Calculated properties

PBE run on AlB6 in Pm-3m finished: formation energy per atom = 0.33 eV per atom
r2SCAN+rVV10 run on Cd3P2 in Pn-3m finished: formation energy per atom = 0.07 eV per atom; vs expt.: Cd3P2 (P42/nmc): formation enthalpy = -113 kJ/mol (298 K)
r2SCANh run on CsRbPa2Se6 in Amm2 finished: formation energy per atom = -1.68 eV per atom
r2SCAN+U run on CdFeO3 in P-1 finished: formation energy per atom = -1.31 eV per atom
r2SCAN run on Sr5Sn2As6 in Pbam finished: formation energy per atom = -1.08 eV per atom
r2SCAN+U run on LiCo2F6 in P42nm finished: formation energy per atom = -2.47 eV per atom
r2SCAN+rVV10 run on LiTaN2 in I41/amd finished: formation energy per atom = -1.32 eV per atom
PBE run on KLi2S2 in I4/mmm finished: formation energy per atom = -1.04 eV per atom
PBE run on EuAu5 in P6/mmm finished: formation energy per atom = -0.45 eV per atom
r2SCAN+rVV10 run on SrCaCu2O4 in P4/mmm finished: formation energy per atom = -2.02 eV per atom
r2SCAN run on Ra2MnReO6 in P-6m2 finished: formation energy per atom = -2.37 eV per atom
r2SCAN+U run on Fe9NbO16 in Pc finished: formation energy per atom = -1.83 eV per atom
r2SCAN+U run on Ba2GeMoO6 in Fm-3m finished: formation energy per atom = -2.52 eV per atom
r2SCAN run on SiHS in R3 finished: formation energy per atom = -0.35 eV per atom
r2SCAN run on NaHfI5 in P-1 finished: formation energy per atom = -1.17 eV per atom
r2SCAN run on CsKPtAs2 in Cmcm finished: formation energy per atom = -0.66 eV per atom
PBE run on TbFeSi2 in Cmcm finished: formation energy per atom = -0.68 eV per atom
r2SCAN+rVV10 run on KH2AsO4 in Cc finished: formation energy per atom = -1.50 eV per atom; vs expt.: KH2AsO4 (I-42d): formation enthalpy = -271.2 kcal/mol (298 K)
r2SCAN run on CaCr2Te4 in Imma finished: formation energy per atom = -0.80 eV per atom
r2SCAN run on ThFe4Al8 in I4/mmm finished: formation energy per atom = -0.35 eV per atom
rev-vdW-DF2 run on Sc3SbI6 in P-6 finished: formation energy per atom = -1.16 eV per atom
HSE06 run on LiLuSe2 in I41/amd finished: formation energy per atom = -1.83 eV per atom
r2SCAN run on BaNi2Si4 in I4/mmm finished: formation energy per atom = -0.31 eV per atom
r2SCAN+U run on BeCr6GeO12 in R3c finished: formation energy per atom = -2.32 eV per atom
r2SCAN+rVV10 run on BaNH in I4mm finished: formation energy per atom = -0.79 eV per atom; vs expt.: BaNH (Fm-3m): formation enthalpy = -53.8 kcal/mol (298 K)
HSE06 run on LiZnBO3 in Cm finished: formation energy per atom = -2.17 eV per atom
r2SCAN run on Li2Mg4GeAs2 in P-3m1 finished: formation energy per atom = -0.70 eV per atom
r2SCANh run on CaCu2S2 in P-3m1 finished: formation energy per atom = -1.16 eV per atom
r2SCAN+U run on LiFeF4 in P-421m finished: formation energy per atom = -2.82 eV per atom
r2SCAN+rVV10 run on CoNbTe2 in P21/c finished: formation energy per atom = -0.37 eV per atom
PBEsol run on Li2GeO3 in P21/c finished: formation energy per atom = -2.00 eV per atom
optB86b-vdW run on Cs2SrCaBr6 in C2/m finished: formation energy per atom = -2.07 eV per atom